[r2SCAN+rVV10] a-GeO₂, reaction Ge-O + HBr → Ge-Br + H-O of one molecule with one Ge-O bond, at a typical Ge–O–Ge linkage of 127°, breaking bond 1.74 Å, target Ge bonded to 4 O, leaving O to 2 Ge (remark: this method missed its lab check on reaction energies; a learned potential made the glass; the attacked bond doesn't fully break): reaction free energy ΔG (T = 25 °C, p = 1 bar for each gas) = 0.85 eV, reaction free energy ΔG (T = 400 °C, p = 1 bar for each gas) = 1.44 eV, reaction free energy ΔG (T = 900 °C, p = 1 bar for each gas) = 2.19 eV
[HSE] a Si vacancy near the interface of nitrided SiO2 on the polar faces of 4H-SiC, 6.4 Å into the 4H-SiC from interface 2, the C face, (000-1), of 4H-SiC against nitrided SiO2, at a site bonded to 4 C (remark: one site in one model; shallow levels aren't counted; the defect moves or rebonds away from this site): equilibrium charge state for EF = E_VBM of 4H-SiC = 2 e, equilibrium charge state at EF = EC in 4H-SiC = -3 e
[HSE06 on r2SCAN geometries] low-density a-InGaZnO₄ (ρ = 5.53 g/cm³), Zn atom (bonded to 5 O; 2.22 Å from the defect) at an O vacancy with one H 4.3 Å away (charge +1; as H on metal; the missing O was bonded to 3 Ga and 1 Zn; the metals nearest to the vacant site are Ga at 2.1 Å, Zn at 2.2 Å, Ga at 2.4 Å, Ga at 2.5 Å and Ga at 3.1 Å) (remark: such values missed their lab check; a learned potential made the glass; the structure isn't a minimum in HSE06): ⁶⁷Zn quadrupolar coupling constant C_Q = 24.5 MHz
[r2SCAN+rVV10] TiC(100) at zero adsorbate coverage, etch step SF6(g) → 2 F (each on 1 Ti) + SF4 (on 1 Ti), where the SF4 is held only through its F, with no bond from its S to the surface (SF6 breaking its S-F bond), lateral cell area of 1.21 nm²: zero-point energy correction to the activation barrier, relative to the adsorbed state = -0.12 eV, ZPE correction to the transition-state energy (vs. separated reactants) = -0.12 eV, ZPE correction to the adsorption energy before reaction = 0 eV, reaction ZPE change, ΔZPE_rxn (product minus separated reactants) = -0.14 eV
[r²SCAN] substitutional lanthanum on an tantalum site in a-Ta₅₀C₂₅N₂₅, site average (remark: not checked against measurements; a learned potential made the glass; only 1 site gave a value; sites were chosen for an easy hop of the host's atom): activation barrier for a jump into an adjacent vacant Ta site = 1.27 eV
[GGA-PBEsol] Q³ α-cristobalite SiO₂(101) surface (4.9 SiOH nm⁻²), band of the bend of OH bonded to Hf and Si (mixed with the Si-O stretch of O bonded to Hf and Si; 2 modes per cell) at the reacting site after the step O-HfCl3* + MeNH2 → O-HfCl2(NHMe)* + HCl (earlier: HfCl4 binds at O-H and loses Cl as HCl), lateral cell size 1.6 nm² (remark: not checked against measurements; another conformer than in r2SCAN+rVV10; the product may have lower forms; rough, from few k-points): IR intensity per cell summed over both in-plane directions = 520 km/mol
[r²SCAN] ZnO (P63mc), wurtzite structure, under a constant hydrostatic pressure of 4 GPa, in shear on (0001) along [1-100], other stresses relaxed, stress and strain counted from the hydrostatic state: strain perpendicular to the slip plane at a shear strain of 21% = 0.5 %, strain perpendicular to the slip plane at a shear strain of 24.5% = 0.5 %, strain perpendicular to the slip plane at a shear strain of 28% = 0.5 %, strain perpendicular to the slip plane at a shear strain of 31.5% = 0.5 %, strain perpendicular to the slip plane at a shear strain of 35% = 0.5 %
[r²SCAN] amorphous phase of In-Ga-Zn-O with 1:3:6 cation stoichiometry, O atom (bonded to 1 Ga and 2 Zn; 2.81 Å from the defect) at interstitial H (charge -1; as H on metal; nearest metals Zn at 1.6 Å, Zn at 1.8 Å, Ga at 2.5 Å, Zn at 3.1 Å and Zn at 3.3 Å) (remark: such values missed their lab check; a learned potential made the glass; usually not the lowest form at this charge): ¹⁷O quadrupole coupling constant (C_Q) = -5.19 MHz, quadrupolar asymmetry = 0.78
[r²SCAN] amorphous phase of In-Ga-Zn-O with 5:1:6 cation stoichiometry, In atom (bonded to 5 O; to 6 O without the defect; 2.18 Å from the defect) at an O vacancy (charge +2; the missing O was bonded to 2 In and 2 Zn; nearest metals Zn at 2.1 Å, In at 2.2 Å, In at 2.6 Å, Zn at 2.8 Å and Zn at 3.1 Å) (remark: not checked against measurements; a learned potential made the glass; without the cell's charged background, about 0.2 eV higher per unit of positive charge; with the core hole its sign may differ): ΔEB(In 1s, initial state) with respect to the pristine-film In average = 0.73 eV, defect-induced initial-state shift in the In 1s binding energy of the same atom = 0.83 eV
[ωB97M-V//r2SCAN+rVV10] α-AlF3(01-12) at its fivefold site, reaction Al(CF3COO)2* + F* → Al vacancy + AlF(CF3COO)2(g) at a top Al atom (originally bonded to 5 F), 1.92 nm² cell (remark: not checked against measurements; a state may be metastable): ΔE_des of the etch product = 6.30 eV
[rev-vdW-DF2] bond-breaking step CH₃CH(CH₃)OH* → CH₃CH(CH₃)O* + H* on bromine-precovered molybdenum (110), 5.3 Br nm⁻², simulation cell of 1.12 nm² in the surface plane: length of the breaking O-H bond in the transition state = 1.31 Å, magnitude of the imaginary vibrational wavenumber at the saddle point, slab kept rigid = 1341 1/cm, net Bader charge on the adsorbate in the activated complex = -0.44 e, ZPE correction to Ea,fwd = -0.20 eV
[HSE] zinc-blende GaP (F-43m), Cd on Ga's site next to interstitial H, charge -1, spin 1/2, about C3v symmetry, nucleus: Cd with 4 P at 2.50 to 2.68 Å, part of the defect, 4.18 Å from the atom with the most spin (remark: this charge is never the stable one; the isotropic part lacks core polarization): smallest-magnitude principal value of the ¹¹¹Cd hyperfine tensor = -1171 MHz, intermediate-magnitude principal value of the ¹¹¹Cd hyperfine tensor = -1171 MHz, cadmium-111 principal hyperfine constant largest in magnitude = -1341 MHz
[PBEsol on HSE06 geometries] monoclinic HfO2 (P21/c), Sc on Hf's site next to Ta on Hf's site, charge -1, spin 1/2, about C1 symmetry, nucleus: O with 3 Hf at 2.13 to 2.25 Å and 1 Ta at 2.18 Å, 2.18 Å from the atom with the most spin: isotropic ¹⁷O HFCC = 1.21 MHz, axial component of the ¹⁷O hyperfine tensor, (A∥ − A_iso)/2 = -4.25 MHz, integrated spin magnetization in the atom's Voronoi volume = 0.045 electrons
[rev-vdW-DF2] CHCHCCH(O)CH₂CH₂CC on the (100) surface of iridium: total net Bader charge summed over the adsorbate atoms = -1.19 e, change in work function due to adsorption of one adsorbate per 1.19 nm² = -1.14 eV, top harmonic vibrational frequency of the adsorbed species = 3003 1/cm
[RPBE + harmonic transition-state theory on rescaled r2SCAN geometries and vibrations] cubic Mo₃Si (trimolybdenum silicide) (Pm-3n), migration of the bromine interstitial, Br₂ pressure of 1 bar, dilute limit assumed, compound phases excluded (remark: not checked against measurements; the small cell strains the interstitial, raising its energy; the small cell strains the saddle, raising its energy): log₁₀ of the permeability Φ (atoms m⁻¹ s⁻¹) at 100 °C = -116.9, log₁₀ of the permeability Φ (atoms m⁻¹ s⁻¹) at 400 °C = -57.2, log₁₀ of the permeability Φ (atoms m⁻¹ s⁻¹) at 800 °C = -29.5
[r2SCAN+rVV10] system of one P atom and an unsupported 1H-WS₂ monolayer with one vacant S site in its upper face, deposited from below, where it comes to rest: signed height above the sheet's mid-plane = -3.64 Å, net atomic charge of P from Bader analysis = 0.28 e, magnetic moment in the PAW sphere of P = 0.38 Bohr magnetons, d_min(guest P–sheet S) = 2.03 Å, largest sheet-atom displacement = 0.05 Å, total m_spin = 1 Bohr magnetons
[r2SCAN ΔSCF] amorphous In-Zn mixed oxide with a molar In-to-Zn ratio of 1:5, O atom (neighbours Zn at 1.94 Å (which has 4 O), Zn at 1.99 Å (4 O), In at 2.11 Å (5 O), In at 2.30 Å (5 O); 2.43 Å from the defect) at an O vacancy holding one H (charge +1; as H on metal; the missing O was bonded to 2 In and 2 Zn; nearest metals Zn at 2.0 Å, In at 2.2 Å, Zn at 2.3 Å, In at 2.4 Å and In at 2.8 Å) (remark: not checked against measurements; a learned potential made the glass; without the cell's charged background, about 0.2 eV higher per unit of positive charge): O 1s core-level shift (CLS) from the mean O binding energy in the pristine film = 0.32 eV
[harmonic transition-state theory on rev-vdW-DF2] surface reaction SiH₂I₂_ad → SiH₂I_ad + I_ad on Si-terminated CoSi₂(111) in the presence of 5.4 coadsorbed Co per nm², simulation cell of 1.12 nm² in the surface plane (remark: this method missed its lab check on clean surfaces' barriers; an adsorbed state may be short-lived; it may split as it lands; the saddle has no imaginary mode on a rigid slab; the barrier may be too low, as DFT didn't follow the whole path; an earlier saddle may be higher): log10 kf(200 °C) in s⁻¹ = 10.7, log10 kf(300 °C) in s⁻¹ = 11.0, log10 kf(400 °C) in s⁻¹ = 11.2
[r²SCAN] amorphous In-Zn mixed oxide with a molar In-to-Zn ratio of 1:2, Zn atom (bonded to 3 O; to 4 O without the defect; 2.74 Å from the defect) at interstitial H (charge -1; as a hydroxyl; nearest metals Zn at 2.2 Å, In at 2.5 Å, Zn at 2.5 Å, Zn at 2.6 Å and Zn at 2.7 Å) (remark: such values missed their lab check; a learned potential made the glass; it may ionize in a larger cell; metals trap two of the electrons, and in HSE06 such forms are almost never as stable as charge +1; includes a lasting rearrangement of the glass): ⁶⁷Zn quadrupolar coupling constant C_Q = 8.9 MHz, quadrupolar asymmetry = 0.82
[transition-state theory on r2SCAN+rVV10] amorphous Hf2Si2O5N2, one triplet O2 molecule (remark: not checked against measurements; a learned potential made the glass; the search can miss sites where the gas takes an electron or reacts; for the intact gas, which may also react with the glass; may be too low, as a cell with no path isn't counted; uncertain by an order of magnitude or more; a real film may be far more permeable; in some cells what the saddle joins is unconfirmed, or the gas is partly an ion, which semilocal DFT favours, or some of the gas's spin passes to the glass, or the top is approximate, as no saddle converged): log10 of the permeability coefficient in mol/(m·s·Pa) at infinite dilution and 25 °C, median over 4 simulation cells = -56.0, log10 of the permeability coefficient in mol/(m·s·Pa) at infinite dilution and 200 °C, median over 4 simulation cells = -41.2, log10 of the permeability coefficient in mol/(m·s·Pa) at infinite dilution and 400 °C, median over 4 simulation cells = -33.6, log10 of the permeability coefficient in mol/(m·s·Pa) at infinite dilution and 900 °C, median over 4 simulation cells = -25.9
[r2SCAN on HSE06 geometries] cubic diamond (carbon), substitutional molybdenum atom, charge -1, spin 1/2, about D2d symmetry, nucleus: C with 4 C at 1.54 to 1.56 Å, 2.96 Å from the atom with the most spin, mean of 4 alike (remark: in a test radical the isotropic part was over 25% off the all-electron value): carbon-13 contact hyperfine coupling = 2.25 MHz, ¹³C anisotropic hyperfine parameter b (A∥ = a + 2b) = 0.76 MHz
[r2SCAN+rVV10] initially bare Ru(10-10), after adsorbing 13.1 H per nm², 0.92 nm² cell (remark: r2SCAN+rVV10's magnetism here may be an artefact): mean QTAIM (Bader) atomic charge of added H bonded to 3 Ru = -0.24 e, average H–Ru distance for added H with 3 bonded Ru neighbours = 1.899 Å
[HISS] hexagonal lanthanum oxide, fluorine at the oxygen position, 6-fold La-coordinated O site, mean distance 2.73 Å, total magnetic moment 1 μB for q = 0 and 0 μB for q = -1, metastable configuration for q = -1 (remark: such values missed their lab check): optical ionization energy (vertical) for electron detrapping from charge -1 = 0.93 eV
[LAK on r2SCAN geometries] amorphous Ga-Zn mixed oxide with a molar Ga-to-Zn ratio of 1:5, O atom (bonded to 1 Ga and 3 Zn; 3.86 Å from the defect) at an O vacancy holding two H (charge 0; as two H on metals; the missing O was bonded to 1 Ga and 3 Zn; nearest metals Zn at 1.6 Å, Ga at 2.0 Å, Zn at 2.2 Å, Zn at 2.3 Å and Ga at 3.3 Å) (remark: such values missed their lab check; a learned potential made the glass; the sign means little, as η is near 1): ¹⁷O quadrupole coupling constant (C_Q) = -2.34 MHz
[PBE0-D3(BJ)//ωB97X-D3(BJ)] gaseous TaOCl, name: chlorooxotantalum (remark: not checked against measurements; a ground state's spin is unsure; lacks the spin-orbit correction; lacks much of the ion's spin-orbit lowering): EA_adiab = 1.65 eV
[HSE] AlN (aluminum nitride), defect pair of hafnium at the aluminum position and a nitrogen-site vacancy, charge -1, spin 1/2, about C1 symmetry, nucleus: Hf with 4 N at 2.09 to 2.93 Å, part of the defect and with the most spin (remark: hardly checked against measurements for such a metal; the orbital term is left out, and may be large; the isotropic part lacks core polarization): Hf-177 isotropic HFCC = 43.8 MHz, dipolar ¹⁷⁷Hf hyperfine coupling constant T (A∥ = a_iso + 2T) = 28.6 MHz
[HSE] 4H-SiC (P63mc), interstitial N, 4H polytype, charge -1 (remark: from a small supercell, whose images affect the defect strongly): minimum nitrogen–carbon separation r_min = 1.44 Å, bond-stretching force constant k between N and its nearest C neighbor = 28.2 eV/Å², minimum nitrogen–silicon separation r_min = 1.64 Å, bond-stretching force constant k between N and its nearest Si neighbor = 30.8 eV/Å², N–Si distance to the 2nd nearest Si atom = 1.91 Å, bond-stretching force constant between nitrogen and its 2nd closest silicon atom = 1.1 eV/Å²
[HSE] zinc blende Si₀.₅Ge₀.₅, tantalum at the silicon position, ordered alloy, charge state -1, spin S = 1, near-Td: total spin population on the Ge atoms = 0.33 electrons, total spin population on the Si atoms = 0.25 electrons, total spin population on the Ta atoms = 1.41 electrons
[r2SCAN+rVV10 on r2SCAN geometries] rhombohedral LiTaO₃ (lithium tantalate) (R3c), cleavage fracture on (01-12) planes, LiNbO₃ prototype, cleavage through the 1.03 Å interlayer gap, complementary Li and O terminations (remark: not checked against measurements): critical stress σc for rigid cleavage, estimated at the r²SCAN peak-stress opening = 26.5 GPa
[PBEsol ΔSCF on HSE06 geometries] a-SiO₂-coated a-InGaZnO₄ (model structure 2), O atom (bonded to 2 Si at 1.72 to 1.73 Å and 1 In at 2.19 Å; 4.6 Å from the defect's centre; 0.3 Å into the amorphous SiO2 from the interface) at an O vacancy (charge +2; 2.9 Å into the amorphous SiO2 from the interface) in a stack (remark: atoms' shifts narrowly missed their lab check; one small model of the interface; includes a wider rearrangement of the stack; atoms move off their sites; includes this model's interface dipole): core-hole screening part of the oxygen 1s XPS peak shift from the mean position inside the defect-free amorphous InGaZnO₄ layer = 0.95 eV
[RPBE//rev-vdW-DF2] AlH(CH₃)₂* on Al-terminated RuAl(100) at a preadsorbed Cp coverage of 3.1 nm⁻², simulation cell of 1.61 nm² in the surface plane (remark: the same calculation in rev-vdW-DF2 missed its lab check on clean surfaces; an adsorbed state may be short-lived): binding energy to the surface (negative if bound) = -0.11 eV
[HSE] N substituting for O near the a-HfO₂/a-InGa₃Zn₂O₈ interface, interface 1, depth 2.3 Å into a-InGa₃Zn₂O₈, CN(Ga) = 2, CN(In) = 1 (remark: one site in one model; includes a wider rearrangement of the stack; not converged with the cell's size; its depth differs with its charge; this method missed its lab check): Fermi level above the amorphous InGa₃Zn₂O₈ VBM at which charge states +5 and +4 have equal formation energy = 1.00 eV, (+5/+4) charge transition level below the CBM of amorphous InGa₃Zn₂O₈ = 1.86 eV, Fermi level above the amorphous HfO₂ VBM at which charge states +5 and +4 have equal formation energy = 0.51 eV, (+5/+4) charge transition level below the CBM of amorphous HfO₂ = 5.04 eV